Within DFT-r2SCAN, an O atom (bonded to 1 Ga and 2 Zn at 1.81 to 1.99 Å) in low-density a-InGaZnO4 (ρ = 4.75 g/cm³) (quenched sample no. 3, free of defects) (remark: such values missed their lab check; a learned potential made the glass) is found to have an oxygen-17 quadrupolar coupling C_Q of 5.63 MHz and a quadrupolar asymmetry parameter η_Q of 0.27.

Within rev-vdW-DF2, the reaction RuCp2* + O* → Ru(cyclo[CCHCHCHCH])(Cp)* + OH* on Ru(0001) precovered with 10.1 O per nm² (cell cross-section 1.59 nm^2) (remark: this method missed its lab check on clean surfaces' barriers; the clean surface was searched harder than the layer; it binds differently on the clean surface; the clean surface's cell may differ in width) is found to have a change in transition-state energy from the clean surface, with both energies relative to the gas of 1.46 eV.

Within collision theory for hard spheres 5 Å across, the gas-phase oxidative addition IrCp(CO) + SiH2Cl2 → IrH(SiHCl2)Cp(CO) (remark: not checked against measurements; no saddle was found, and the real rate may be far lower; needs a change of spin, so may be far slower; may be far slower at low pressure) is found to have a log₁₀ k_∞ at 100 °C (upper limit, singlet PES, k_∞ in cm³ molec⁻¹ s⁻¹) of -9.6, a log₁₀ k_∞ at 200 °C (upper limit, singlet PES, k_∞ in cm³ molec⁻¹ s⁻¹) of -9.5, a log₁₀ k_∞ at 300 °C (upper limit, singlet PES, k_∞ in cm³ molec⁻¹ s⁻¹) of -9.5 and a log₁₀ k_∞ at 400 °C (upper limit, singlet PES, k_∞ in cm³ molec⁻¹ s⁻¹) of -9.5.

a substitutional H on an O site in amorphous indium zinc oxide (In/Zn = 1/5) (total charge +1, H lying 2.66 Å from the closest O and forming bonds of 1.77, 1.79 and 1.89 Å to Zn) was studied in DFT-r2SCAN (remark: a learned potential made the glass; this method's wavenumbers just missed their lab check), where its top harmonic frequency among the H vibrations equals 1290 1/cm and its Bader atomic charge of H equals -0.47 e.

Within DFT (LDA), ZrO2:Ti (Pca2₁, Ti on 6.25% of cation sites) ((001) film under +1% biaxial strain, one quasirandom Zr30Ti2O64 supercell, lowest of the unconstrained polarization-reversal paths found, 32 f.u. reversed) (remark: not checked against measurements; the path passes a structure below both polar states) is found to have a ferroelectric switching barrier of 22.6 meV per formula unit.

CF2ICF2I → CF2ICFI + F (gas phase) (parent molecule: tetrafluoro-1,2-diiodoethane) was studied in CCSD(T)//ωB97X-D3(BJ) (remark: not checked against measurements), where its bond strength (BDE, 0 K) equals 4.80 eV.

The vacancy-mediated jump of one Pd solute atom into an adjacent vacant Rh site in Rh (No. 225) (hop length 2.69 Å, hop vector (0, 0.5, 0.5) in units of the lattice vectors a, b, c) was studied in RPBE + a wind-force scattering model (remark: the same calculation in r2SCAN missed its lab check; the calculated sign isn't robust; its sign is often wrong in transition metals), where its K (= Z*_w·ρ, j ∥ jump direction, negative along the electron flow) equals -17 μΩ·cm.

Within HSE06-D3(BJ)//r²SCAN+rVV10, the reaction [CH3O3S]* + Hf(NMe2)4 → NMe2* + [CH3O3S]Hf(NMe2)3 (Hf(NMe2)4 = tetrakis(dimethylamido)hafnium) at a full inhibitor layer of methanesulfonic acid (bound by MeSO3H + OH* → CH3SO3* + H2O; 3.4 per nm²) on a-SiO2 slab with 4.1 surface OH per nm² (simulation cell cross-section 1.45 nm²) (remark: not checked against measurements; an unconfirmed saddle; one patch of a glass that a learned potential made; the slab has a lower form) is found to have a transition-state energy referenced to the reactants at infinite separation of -0.06 eV and an activation barrier from the adsorbed state of 0.82 eV.

one Ta atom on substrate-free monolayer 1H-WSe2 with a W-centred vacancy complex that includes all six Se neighbours, three from each face (in its adsorbed configuration) was studied in r²SCAN+rVV10, where its QTAIM charge of Ta equals 1.32 e, its site-projected moment of Ta (Hirshfeld scheme) equals 0.01 μB, its total spin magnetic moment equals 1 μB, its r_min(Ta–Se) equals 2.63 angstrom and its r_min(Ta–W) equals 2.98 angstrom.

Within transition-state theory on r²SCAN+rVV10, the reaction Ru(EtCp)2 → Ru(EtCp)* + EtCp* (Ru(EtCp)2 = bis(ethylcyclopentadienyl)ruthenium) at a full inhibitor layer of bis(dimethylamino)dimethylsilane (bound by SiMe2(NMe2)2 → SiC6H17N2* + ½ H2; 0.7 per nm²) on bare Co(0001) (1.47 nm² cell, gas at 10 Pa) (remark: not checked against measurements; from a constrained structure, not a true saddle; the inhibitors move aside, over an unknown barrier; with estimated vibrations) is found to have a log10 of the net rate per site in s⁻¹ at 150 °C, ignoring competing reactions of 4.2, a log10 of the net rate per site in s⁻¹ at 250 °C, ignoring competing reactions of 4.0 and a log10 of the net rate per site in s⁻¹ at 350 °C, ignoring competing reactions of 3.5.

Within HSE06 ΔSCF on r²SCAN+rVV10 geometries, an O atom (in C6MoO6; bonded to C; 2.2 Å above the adsorbate-free surface's top heavy atom; one of 4 alike) of reacted Mo(CO)6 (turned into C6H2MoNO6 (with NH2 from the slab, on Si)) on a-Si3N4 with 4.3 NH2/nm² and 4.3 NH/nm² (surface coverage 0.86 nm⁻²) (remark: its lab check passed, but had no case like this; one small patch, and a learned potential made the glass; the surface is metastable, as it has a lower form; other products may be lower) is found to have a binding energy E_b of the oxygen 1s level with respect to the vacuum level of the surface without adsorbates (calibrated to one measured line) of 537.28 eV.

Within optB88-vdW//r²SCAN+rVV10, the reaction Mo(NMe2)4 → Mo(NMe2)3* + NMe2* (Mo(NMe2)4 = tetrakis(dimethylamido)molybdenum) at a full inhibitor layer of bis(dimethylamino)dimethylsilane (bound by SiMe2(NMe2)2 → SiC6H17N2* + ½ H2; 2.0 per nm²), less one molecule per cell, on bare Mo(110) (1.54 nm² cell) (remark: not checked against measurements; from a constrained structure, not a true saddle; the inhibitors move aside, over an unknown barrier) is found to have a transition-state energy referenced to the reactants at infinite separation of -1.42 eV, an activation barrier from the adsorbed state of 0.23 eV and an inhibitor-induced shift in transition-state energy (inhibited minus uninhibited surface, each at its best site) of 2.41 eV.

Within PBEsol ΔSCF on r²SCAN+rVV10 geometries, a surface O atom (bonded to H and 2 Hf; donating an H bond to Br; 0.1 Å above the adsorbate-free surface's top heavy atom) beside reacted HBr (split into Br (on Hf) and H (on O)) on bare monoclinic HfO2(001) (coverage 0.95 per nm²) (remark: its lab check passed, but had no case like this; the surface is metastable, as it has a lower form; other products may be lower) is found to have a binding energy E_b of the oxygen 1s level with respect to the vacuum level of the surface without adsorbates (calibrated to one measured line) of 537.48 eV and an O 1s binding energy shift relative to the substrate peak of 1.30 eV.

Al/1T-PtS2 monolayer with one upper-face S monovacancy (one Al atom, no substrate) (at the energy maximum along the penetration reaction coordinate) was studied in r²SCAN+rVV10 (remark: the spin state depends on the k-mesh), where its site-projected moment of Al (Hirshfeld scheme) equals 0.12 μB and its total spin magnetic moment equals 3 μB.

Within DD-RSH-CAM, a Ru dopant on an In site in InSb-I is found to have a minimum Ru–Sb interatomic distance in charge state 0 of 2.58 angstrom and an off-center distance of the Ru dopant, charge state 0 of 0.02 angstrom.

Al solute at the Σ9 (111)/(-1-15)[1-10] asymmetric tilt GB in fcc Cu (areal solute density 1/1.00 nm⁻²) was studied in RPBE (remark: only its sign in r2SCAN was checked against measurements), where its Rice-Wang change in work of separation per solute atom, solute at its most stable site on either fracture surface (negative if embrittling) equals 0.08 eV.